First-principles data

non-crystalline InGaZnO4, O atom (bonded to 2 In, 1 Ga and 1 Zn; to 2 In and 1 Ga without the defect; 2.60 Å from the defect) at interstitial H (charge -1; as H on metal; nearest metals Ga at 1.7 Å, Zn at 1.8 Å, Ga at 2.9 Å, Zn at 2.9 Å and Ga at 3.2 Å) by LAK on r²SCAN geometries (remark: such values missed their lab check; a learned potential made the glass; usually not the lowest form at this charge) → C_Q (e²qQ/h) of ¹⁷O 3.03 MHz
Al [Fm-3m], S solute substituting for Al at the edge dislocation with Burgers vector 1/2⟨110⟩, 1/2⟨110⟩(111) slip system, dislocation line along ⟨112⟩, one defect every 9.8 Å along the dislocation by r²SCAN on PBEsol geometries (remark: this method missed its lab check) → dislocation binding energy E_b (E_b > 0 means attraction) 0.99 eV